First-principles data

We ran r2SCAN on HSE06 geometries on the Al-Zn pair (Al_In–Zn_In) in bixbyite In₂O₃ (charge 0, spin 1/2, on the In site with 6 O at a mean 2.18 Å and the In site with 6 O at a mean 2.19 Å, about C1 symmetry, nucleus: In with 6 O at 2.11 to 2.28 Å, 4.69 Å from the atom with the most spin) (remark: a lower, rearranged state exists) and found that its ¹¹⁵In nuclear quadrupole coupling constant is -155 MHz and its net unpaired spin inside the atomic Voronoi polyhedron is 0.001 electrons.